Simulation summary

According to r2SCAN, a (10-14)-oriented surface of YO (yttrium monoxide) (space group R-3m, #166) has a WF of 3.78 eV.
At the r2SCAN level, the (221) surface of MnFeCo2 (space group P4/mmm) shows a WF of 4.15 eV.
According to r2SCAN, the (121) surface of Er3TlS (space group Pnma) has a WF of 2.94 eV.
At the r2SCAN level, the (001) surface of ScAg3 (space group Pmmn) shows a WF of 4.04 eV.
According to r2SCAN, Pd₃YS₄(111) (space group Pm-3n, #223) has a WF of 4.70 eV.
At the r2SCAN level, the (01-18) surface of NbMo6 (space group R-3m) shows a WF of 3.79 eV.
At the r2SCAN+rVV10 level, Sc₃AsTe₂(131) (space group C2/m, #12) shows a WF of 3.46 eV.
According to r2SCAN, the (001) surface of Fe2Co3 (space group I4/mmm) has a WF of 4.00 eV.
At the r2SCAN level, Mo₄Nb(11-23) (space group R-3m, #166) shows a WF of 3.88 eV.
At the r2SCAN+rVV10 level, the (001) surface of BaIrSi (space group P4/nmm) shows a WF of 2.49 eV.
According to r2SCAN, Heusler MnCo₂Si(331) has a WF of 4.34 eV.
According to r2SCAN, IrSnSe(001) (space group P2₁/c, #14) has a WF of 4.81 eV.
At the r2SCAN level, TlBe₂Zr₂(041) (space group Cmmm, #65) shows a WF of 4.10 eV.
According to r2SCAN+rVV10, BiLa₄Te₇(100) (space group P-42m, #111) has a WF of 4.09 eV.
According to r2SCAN, Pd₈Ge₂Si(20-1) (space group C2/m, #12) has a WF of 4.77 eV.
At the r2SCAN level, the (221) surface of La5Hg2 (space group C2/c) shows a WF of 3.10 eV.